Simulation summary

| Formula | Case | Method | Remark | Result |
|---|---|---|---|---|
| hydrogen-covered Si(001) with a (2×1) reconstruction | reaction SiH3CH3(g) + H* → SiH2CH3* + H2(g) (exchange with a surface group; the two bonds swap partners) at a surface Si atom, computational cell spanning 2.36 nm^2 | transition-state theory on HSE06-D3(BJ)//r2SCAN+rVV10 with a CCSD(T) cluster correction | not checked against measurements | log10 k for the surface reaction of the adsorbed reactant (k in s⁻¹, 800 °C) -0.2 |
| gas-phase reaction SiHCl3 + H2O → SiCl3(OH) + H2 | - | ωB97M-V//PBE0-D3(BJ) | - | molar enthalpy of reaction, Δ_rH_m, at 298 K -94.9 kJ mol⁻¹; ΔG (298 K, 1 bar) -89 kJ mol⁻¹; ΔG (500 K, 1 bar) -85 kJ mol⁻¹; ΔG (700 K, 1 bar) -83 kJ mol⁻¹ |
| Ta at the coincidence interface of Mo(110) with β-Si3N4(0001) | one solute atom per 1.05 nm², matched at 15:2 surface cells, rotated by 19.5°, Si3N4 strained by 3.6% and 1.5% | DFT-PBEsol | the same calculation in r2SCAN missed its lab check; an idealized interface, with no sites tried inside the Si3N4 | Rice-Wang change in work of separation per solute atom, solute on the Mo fracture surface (negative if embrittling) 0.29 eV |
| (Al, Ta) co-doped rutile TiO₂ with 1 Al and 1 Ta on Ti sites in 8 formula units | epitaxial (110) film at a biaxial strain of 0%, most stable of the arrangements tested, Cm phase, in the ideal rutile frame with a ≤ b | DFT (LDA) | the same calculation in PBEsol on the r2SCAN+rVV10 structure missed its lab check; for one orientation of the dopants | a-axis high-frequency permittivity ε_∞ 6.57; optical dielectric constant along the b axis 6.57; electronic (ion-clamped) permittivity along c 7.57 |